First-principles data

compound, symmetry, case, theory, remark, result
monoclinic ZrO2, No. 14, "selenium dopant on an oxygen site (Se_O), charge +1, spin 1/2, on the O site with 3 Zr at a mean 2.09 Å, about C1 symmetry, nucleus: Se with 2 O at 2.42 to 2.58 Å and 4 Zr at 2.52 to 2.95 Å, part of the defect and with the most spin", r²SCAN on HSE06 geometries, this charge is never the stable one; the isotropic part lacks core polarization; in a test radical the isotropic part was over 25% off the all-electron value, Fermi contact hyperfine parameter a of ⁷⁷Se 55.4 MHz; axial part b of the ⁷⁷Se hyperfine interaction (A∥ = a_iso + 2b) 307 MHz
amorphous MgSiO3, -, "reaction Si-O + HCl → Si-Cl + H-O of one molecule with one Si-O bond, at one 1.73 Å bond picked as typical, with the attacked Si bonded to 4 O, and the leaving O to 2 Si and 1 Mg at angles of 120° and 132° to the bond", r²SCAN+rVV10, this method missed its lab check on reaction energies; a learned potential made the glass; other bonds change too; the search is unsure in glasses with a metal; the molecule falls apart with no barrier, "ΔG of reaction at 25 °C, 1 bar per gas 1.42 eV; ΔG of reaction at 400 °C, 1 bar per gas 2.02 eV; ΔG of reaction at 900 °C, 1 bar per gas 2.79 eV"
amorphous ternary oxide containing indium and gallium in a mole ratio of 1 to 2, -, "O atom (bonded to 3 In and 1 Ga; 2.41 Å from the defect) at an O vacancy holding one H (charge +1; as H on metal; the missing O was bonded to 3 In and 1 Ga; nearest metals Ga at 1.9 Å, In at 2.1 Å, In at 2.3 Å, In at 2.7 Å and In at 3.6 Å)", r2SCAN meta-GGA, such values missed their lab check; a learned potential made the glass, ¹⁷O C_Q -1.77 MHz; electric field gradient asymmetry parameter 0.86
the reaction MoO2Br2* → MoOBr2* + O* on Si-terminated tetragonal MoSi2(112) precovered with 12.1 O per nm², -, 1.24 nm² cell, r²SCAN+rVV10//rev-vdW-DF2, "the same calculation in rev-vdW-DF2 missed its lab check on clean surfaces' barriers; the layer has a lower arrangement that the search missed; the surface itself rearranges; may include a further rebuilding of the surface; only an estimate, as no saddle converged; it binds differently on the clean surface", "TS energy shift, covered minus clean surface, gas-referenced 2.21 eV"
dissociation of adsorbed SiH3N(CH3)2 into adsorbed N(CH3)2 and SiH3 on the Ni/Si-terminated NiSi(111) surface bearing 1.9 acetylacetonate (acac) per nm², -, "1.54 nm² cell, acac: acetylacetonate", optB88-vdW//rev-vdW-DF2, "the same calculation in rev-vdW-DF2 missed its lab check on clean surfaces' barriers; no saddle, and the path may rise further", "apparent barrier along the proposed path, referenced to the gas-phase reactant -0.15 eV"
BN, No. 216, "lanthanum dopant on a boron site (La_B), charge state +2", HSE06 hybrid DFT, "from a small supercell, whose images affect the defect strongly", nearest-neighbor La–N distance 1.87 Å; radial force constant of the shortest La–N pair 28.1 eV/Å²; La–N distance (2nd to 4th nearest N atoms) 2.03 Å; La–N stretching force constant for the 2nd to 4th nearest N atoms 21.1 eV/Å²
TaN, No. 187, "vacancy-mediated migration of iron, substitutional on the N site, paired with V_N", optB86b-vdW on r²SCAN geometries, not checked against measurements; a lower path may be missing; activation energies built on it missed their lab check, "migration barrier within the (001) plane 3.93 eV; upper bound on the 3D migration barrier 6.08 eV; highest transition-state energy among the impurity hops, referenced to the ground-state impurity–vacancy complex 2.49 eV"
abstraction reaction TaF5 + GeH3 → TaF4 + GeH3F in the gas phase, -, -, ωB97M-V//ωB97X-D3(BJ), -, Eckart-barrier tunneling enhancement factor at the highest saddle point at 100 °C 1; Eckart-barrier tunneling enhancement factor at the highest saddle point at 200 °C 1; Eckart-barrier tunneling enhancement factor at the highest saddle point at 300 °C 1; Eckart-barrier tunneling enhancement factor at the highest saddle point at 400 °C 1
amorphous GeSe2 network, -, one H2 molecule, rev-vdW-DF2 on r²SCAN+rVV10 geometries, not checked against measurements; a learned potential made the glass, "incorporation energy at the lowest-energy site (relative to the isolated gas species, negative if bound, median of 5 supercells) -0.13 eV"
a-Si3N4 with F and NH after structural rearrangement, -, "recoil ejection of Si from the surface, Si atom 1.73 Å below the topmost atom, with 4 Si-N bonds to the surface, recoil along the outward surface normal, 1.16 nm² cell, 0 K", RPBE on r²SCAN geometries, not checked against measurements; a learned potential made the glass, single-point removal energy of neutral Si with no geometry optimization 13.86 eV
wurtzite Zn0.67Mg0.33O with Sc on 12.5% of the cation sites and compensating vacancies on 6.25% of the cation sites, -, "stress-free, one quasi-random Zn23Mg16Sc6O48 cell, single domain", r2SCAN meta-GGA, the same calculation in r2SCAN+rVV10 missed its lab check; functionals disagree widely, "effective piezoelectric coefficient d33,f of a clamped film along c 22.00 pm/V"
bulk Fe, Im-3m, etch reaction Fe(s) + 2 HCl(g) + 2 CO(g) → FeCl2(CO)2(g) + H2(g), rev-vdW-DF2//r²SCAN+rVV10, not checked against measurements, energy change of the overall reaction per etched atom -0.84 eV